DFT results

[DFT (r2SCAN)] Li₄SSe in No. 123: stiffness matrix element C11 = 81.4 GPa, stiffness matrix element C12 = 15.8 GPa, stiffness matrix element C13 = 18.5 GPa, stiffness matrix element C33 = 79.2 GPa, stiffness matrix element C44 = 32.4 GPa, stiffness matrix element C66 = 30.1 GPa
[r²SCAN+rVV10] indium iridium selenide (InIrSe₃) in No. 148: stiffness matrix element C15 = 2.9 GPa
[r²SCAN+rVV10] AgSbSe in No. 62: stiffness matrix element C11 = 63.0 GPa, stiffness matrix element C12 = 31.9 GPa, stiffness matrix element C13 = 43.1 GPa, stiffness matrix element C22 = 62.5 GPa, stiffness matrix element C23 = 41.7 GPa, stiffness matrix element C33 = 61.8 GPa
[DFT (r2SCAN)] Ca₂La intermetallic in No. 63: stiffness matrix element C11 = 39.2 GPa, stiffness matrix element C12 = 15.2 GPa, stiffness matrix element C13 = 6.6 GPa, stiffness matrix element C22 = 36.8 GPa, stiffness matrix element C23 = 8.9 GPa, stiffness matrix element C33 = 39.9 GPa
[r²SCAN+rVV10] C12H12O6P2Pb in C2/c: stiffness matrix element C46 = 0.3 GPa
[DFT (r2SCAN)] HfNi7 in Fm-3m: stiffness matrix element C11 = 268 GPa, stiffness matrix element C12 = 164 GPa, stiffness matrix element C44 = 123 GPa
[r²SCAN+rVV10] ClNSi in No. 29: stiffness matrix element C44 = 14.6 GPa, stiffness matrix element C55 = 83.7 GPa, stiffness matrix element C66 = 6.5 GPa
[DFT (r2SCAN)] Ta₆VMo₅ intermetallic in No. 71: stiffness matrix element C44 = 75.2 GPa, stiffness matrix element C55 = 115 GPa, stiffness matrix element C66 = 68.5 GPa
[DFT (r2SCAN)] SrCa3Au in Cm: stiffness matrix element C46 = 0.0 GPa
[r²SCAN+U] magnesium vanadium oxide (MgV₂O₄) in No. 2: stiffness matrix element C44 = 72.9 GPa, stiffness matrix element C55 = 68.1 GPa, stiffness matrix element C66 = 103 GPa, stiffness matrix element C14 = 2.6 GPa, stiffness matrix element C15 = -5.7 GPa, stiffness matrix element C16 = 8.4 GPa
[DFT (r2SCAN)] albite AlNaO₈Si₃: stiffness matrix element C45 = 6.5 GPa, stiffness matrix element C46 = -8.2 GPa, stiffness matrix element C56 = -0.1 GPa
[r²SCAN+rVV10] C16H12Ag2N8 in P-1: stiffness matrix element C45 = -0.3 GPa, stiffness matrix element C46 = -2.8 GPa, stiffness matrix element C56 = -0.7 GPa
[DFT (r2SCAN)] HfTiZn intermetallic in No. 107: stiffness matrix element C11 = 193 GPa, stiffness matrix element C12 = 61.7 GPa, stiffness matrix element C13 = 101 GPa, stiffness matrix element C33 = 155 GPa, stiffness matrix element C44 = 115 GPa, stiffness matrix element C66 = 42.5 GPa
[DFT (r2SCAN)] Ba₅F₂N₄Zr in No. 38: stiffness matrix element C44 = 14.8 GPa, stiffness matrix element C55 = 18.4 GPa, stiffness matrix element C66 = 19.7 GPa
[DFT (r2SCAN)] VCoPt₆ intermetallic in No. 123: stiffness matrix element C11 = 405 GPa, stiffness matrix element C12 = 149 GPa, stiffness matrix element C13 = 199 GPa, stiffness matrix element C33 = 361 GPa, stiffness matrix element C44 = 135 GPa, stiffness matrix element C66 = 80.1 GPa
[r²SCAN+U] calcium manganese fluoride (CaMnF₅) in No. 15: stiffness matrix element C46 = -7.6 GPa
[DFT (r2SCAN)] Mg₆Ga₅Sn intermetallic in No. 65: stiffness matrix element C11 = 81.6 GPa, stiffness matrix element C12 = 28.6 GPa, stiffness matrix element C13 = 40.0 GPa, stiffness matrix element C22 = 82.6 GPa, stiffness matrix element C23 = 40.5 GPa, stiffness matrix element C33 = 95.9 GPa
[DFT (r2SCAN)] indium titanium sulfide (InTi₅S₈) in No. 12: stiffness matrix element C44 = 37.7 GPa, stiffness matrix element C55 = 34.5 GPa, stiffness matrix element C66 = 46.1 GPa, stiffness matrix element C15 = 2.7 GPa, stiffness matrix element C25 = 3.3 GPa, stiffness matrix element C35 = 11.6 GPa
[DFT (r2SCAN)] barium cadmium germanide (BaCd₂Ge₂) in No. 139: stiffness matrix element C11 = 92.9 GPa, stiffness matrix element C12 = 24.1 GPa, stiffness matrix element C13 = 38.9 GPa, stiffness matrix element C33 = 75.1 GPa, stiffness matrix element C44 = 30.5 GPa, stiffness matrix element C66 = 24.9 GPa
[DFT (r2SCAN)] titanium palladium silicide (Ti₃Pd₂Si₃) in No. 63: stiffness matrix element C44 = 85.8 GPa, stiffness matrix element C55 = 104 GPa, stiffness matrix element C66 = 97.7 GPa
[r²SCAN+rVV10] Cu₂C₄N₂H₃SCl in No. 2: stiffness matrix element C45 = -2.3 GPa, stiffness matrix element C46 = -0.4 GPa, stiffness matrix element C56 = -1.9 GPa
[r²SCAN+rVV10] Ge₂SSe₃ in No. 8 (remark: elastically unstable): stiffness matrix element C11 = 24.2 GPa, stiffness matrix element C12 = 4.0 GPa, stiffness matrix element C13 = 0.9 GPa, stiffness matrix element C22 = 110 GPa, stiffness matrix element C23 = 0.3 GPa, stiffness matrix element C33 = 23.5 GPa
[DFT (r2SCAN)] strontium chromium germanide (SrCr₆Ge₆) in No. 38: stiffness matrix element C44 = 62.9 GPa, stiffness matrix element C55 = 79.8 GPa, stiffness matrix element C66 = 71.8 GPa
[DFT (r2SCAN)] Cs₂O₈P₂Zr in No. 164: stiffness matrix element C11 = 126 GPa, stiffness matrix element C12 = 50.7 GPa, stiffness matrix element C13 = 31.6 GPa, stiffness matrix element C33 = 60.1 GPa, stiffness matrix element C44 = 10.1 GPa, stiffness matrix element C14 = 2.7 GPa
[DFT (r2SCAN)] MoSi in Cmcm: stiffness matrix element C44 = 98.2 GPa, stiffness matrix element C55 = 144 GPa, stiffness matrix element C66 = 115 GPa
[DFT (r2SCAN)] NbMo2Ge6 in C222: stiffness matrix element C11 = 303 GPa, stiffness matrix element C12 = 66.3 GPa, stiffness matrix element C13 = 100 GPa, stiffness matrix element C22 = 314 GPa, stiffness matrix element C23 = 95.9 GPa, stiffness matrix element C33 = 387 GPa
[DFT (r2SCAN)] SrPd₂Al₃ intermetallic in No. 63: stiffness matrix element C44 = 54.9 GPa, stiffness matrix element C55 = 38.7 GPa, stiffness matrix element C66 = 36.2 GPa
[r²SCAN+U+rVV10] Ni(UO₂)₂(PO₄)₂·12H₂O in No. 2: stiffness matrix element C11 = 81.5 GPa, stiffness matrix element C12 = 2.8 GPa, stiffness matrix element C13 = 18.5 GPa, stiffness matrix element C22 = 82.9 GPa, stiffness matrix element C23 = 15.3 GPa, stiffness matrix element C33 = 57.4 GPa
[r²SCAN+rVV10] C₈H₂₀N₁₄Ni in No. 2: stiffness matrix element C45 = 2.0 GPa, stiffness matrix element C46 = -3.2 GPa, stiffness matrix element C56 = 5.3 GPa
[DFT (r2SCAN)] lanthanum indium oxide (LaInO₃) in No. 11: stiffness matrix element C44 = 61.2 GPa, stiffness matrix element C55 = 36.6 GPa, stiffness matrix element C66 = 58.0 GPa, stiffness matrix element C15 = 33.0 GPa, stiffness matrix element C25 = 21.2 GPa, stiffness matrix element C35 = 36.9 GPa
[DFT (r2SCAN)] scandium tantalum iridium antimonide (ScTaIr₂Sb₂) in No. 31: stiffness matrix element C11 = 269 GPa, stiffness matrix element C12 = 104 GPa, stiffness matrix element C13 = 119 GPa, stiffness matrix element C22 = 259 GPa, stiffness matrix element C23 = 116 GPa, stiffness matrix element C33 = 255 GPa
[DFT (r2SCAN)] ZrPdSb2 in P4/nmm: stiffness matrix element C11 = 151 GPa, stiffness matrix element C12 = 85.7 GPa, stiffness matrix element C13 = 86.4 GPa, stiffness matrix element C33 = 137 GPa, stiffness matrix element C44 = 46.3 GPa, stiffness matrix element C66 = 50.4 GPa